AlGaTl<sub>2</sub>O<sub>4</sub> (space group #146) by HSE06 hybrid DFT -> formation energy from the elements -1.79 eV/atom
NbN/HfO<sub>2</sub> (1.4 nm)/SiO<sub>2</sub> (0.8 nm) with 1 C and 2 N in the oxygen plane, 2 Hf and 2 Y in the contact plane and 4 C in the second plane by DFT (PBEsol) -> ideal work of separation 7.81 J/m²
AuPtZr (space group #62), oxygen in an interstitial position by DFT (PBEsol) -> interstitial oxygen binding energy 1.16 eV, partial atomic volume of a single added O atom 9.3 Å³, O-induced change in net cell magnetic moment (one atom added) 0.00 μB
GaP grown at 1000 °C (anion share 0.5) with Be at a doping level of 10^19 cm⁻³ by VASP (PBEsol with hybrid band edges) (remark: in holes, at the solubility limit) -> log10 doping limit (cm⁻³) 19.41
CdTe grown at 300 °C (anion share 0.8) with Ag at a doping level of 10^17.4 cm⁻³ by our DFT code (r2SCAN) (remark: in holes, at the solubility limit) -> log10 doping limit (cm⁻³) 18.48
Tl2Si4O9 (space group C2) by r2SCAN+rVV10 -> volume 15.7 Å³/atom
Gd<sub>2</sub>CeO<sub>4</sub>Cl (space group #119) by r2SCAN meta-GGA -> mass per unit volume 6.10 g/cm3, E<sub>coh</sub> 6.58 eV/atom, DOS(E<sub>F</sub>) 0.245 per eV per atom
Y2GeI2 (space group P3m1) by r2SCAN+rVV10 -> mass per unit volume 5.14 g/cm3, E<sub>coh</sub> 4.50 eV/atom
HfLu<sub>3</sub>CN<sub>3</sub> (space group #160) by r2SCAN meta-GGA -> net magnetic moment μ 0.00 μB/atom
GaAs grown at 900 °C (anion share 0.7) with Zn at a doping level of 10^19.7 cm⁻³ by our DFT code (r2SCAN) (remark: in holes, at the solubility limit) -> log10 doping limit (cm⁻³) 20.75
cubic MgKCl<sub>3</sub> by r2SCAN+rVV10 -> mass per unit volume 2.34 g/cm3, formation energy ΔE<sub>cp</sub> relative to the most competing phases 24 meV per atom, E<sub>coh</sub> 3.60 eV/atom; vs experiment: MgKCl3 (phase not stated): density 2.2 g/cm³
PmPdAs (space group P63/mmc) by r2SCAN meta-GGA -> volume 21.1 Å³/atom
Al<sub>4</sub>CO<sub>4</sub> (space group #36) by r2SCAN meta-GGA -> net magnetic moment μ 0.00 μB/atom
Cd3O2Cl2 (space group P21/c) by HSE06 hybrid DFT -> calculated band gap 2.59 eV
kaolinite Al<sub>2</sub>Si<sub>2</sub>O<sub>9</sub>H<sub>4</sub> by r2SCAN+rVV10 -> hole polaron level above the VBM 3.09 eV, hole self-trapping energy 1.35 eV
ZnCu<sub>4</sub>Ir (space group #65) by r2SCAN meta-GGA -> net magnetic moment μ 0.00 μB/atom
TlCsCl<sub>3</sub> (space group #225) by r2SCAN+rVV10 -> net magnetic moment μ 0.00 μB/atom
BeZr<sub>2</sub>As<sub>2</sub>(10-11) slab (space group #187) by PET-MAD -> ΔE<sub>ads</sub> of undissociated N<sub>2</sub> (relaxed and computed with an ML potential) -2.17 eV, machine-learned force field (MLFF) energy of side-by-side N<sub>2</sub> dissociation products at MLFF-optimized geometries -3.11 eV
SiH2I(CH3) by r2SCAN-D4 -> lattice energy 42.5 kJ/mol, molar volume 73.9 cm³/mol
RuLaSi<sub>3</sub> (space group #107) by r2SCAN meta-GGA -> mass per unit volume 5.95 g/cm3, formation energy ΔE<sub>cp</sub> relative to the most competing phases 3 meV per atom, E<sub>coh</sub> 5.57 eV/atom, DOS(E<sub>F</sub>) 0.36 per eV per atom
HgBiO<sub>2</sub>Cl (space group #166) by r2SCAN+rVV10 -> mass per unit volume 7.80 g/cm3, formation energy ΔE<sub>cp</sub> relative to the most competing phases 218 meV per atom, E<sub>coh</sub> 2.92 eV/atom
Cu<sub>5</sub>TlSe<sub>3</sub> (space group #136) by r2SCAN meta-GGA -> volume 18.1 Å³/atom
Al<sub>2</sub>NiLa (space group #63) by r2SCAN meta-GGA -> net magnetic moment μ 0.00 μB/atom
MgNaAs (space group #129), hydrogen in an interstitial position by r2SCAN+rVV10, against HSE06's band edges -> donor level below the CBM 0.74 eV, acceptor level of interstitial hydrogen above the valence-band maximum 1.08 eV, depth ΔE of the deepest defect level from the closer of E<sub>c</sub> and E<sub>v</sub> 0.74 eV
Bi<sub>2</sub>Ac<sub>2</sub>K<sub>2</sub>O (space group #139) by r2SCAN+rVV10 -> mass per unit volume 6.33 g/cm3, formation energy ΔE<sub>cp</sub> relative to the most competing phases 106 meV per atom, E<sub>coh</sub> 3.95 eV/atom
YbBaSbH (space group #129) by r2SCAN+rVV10 -> mass per unit volume 6.82 g/cm3, formation energy ΔE<sub>cp</sub> relative to the most competing phases 10 meV per atom, E<sub>coh</sub> 3.47 eV/atom
K4Na6Ba2O7 (space group P-3m1) by r2SCAN meta-GGA -> mass per unit volume 3.31 g/cm3, formation energy ΔE<sub>cp</sub> relative to the most competing phases 29 meV per atom, E<sub>coh</sub> 3.34 eV/atom
SnAl<sub>2</sub>Be<sub>2</sub>O<sub>7</sub> (space group #155) by r2SCAN+rVV10 -> net magnetic moment μ 0.00 μB/atom
RhBr3 (space group C2/m) by r2SCAN+rVV10 -> net magnetic moment μ 0.00 μB/atom
C15 CaIr2 (space group Fd-3m) by r2SCAN meta-GGA -> largest atomic magnetic moment 0.25 μB, saturation magnetization 0.10 T, magnitude of the spin polarisation of the Fermi-level density of states 3 %, energy by which FM order is favored over the best competing order 4.3 meV per magnetic atom
Ti<sub>2</sub>Hf (space group #191) by r2SCAN meta-GGA -> formation energy from the elements -0.02 eV/atom
platinum with successive overlayers of Co<sub>3</sub>, Pd<sub>1</sub> and Ag<sub>2</sub> (strain −0.5%) by Quantum ESPRESSO (ultrasoft) -> work function W 4.77 eV, W<sub>sep</sub> of the cap 4.16 J/m²